Simulation summary

Task: estimate the PBE0@PBE result for the (010) surface of HfZrO4 (Pc) (5.0 Å film).
Answer: calculated VBM–CBM gap 5.94 eV

Q: What does r2SCAN give for the (1 0 0) surface of tetragonal SrPdSi₃ (strontium palladium silicide) (I4mm) (thickness t = 4.3 Å)?
A: The γ_surf is 0.94 J/m2.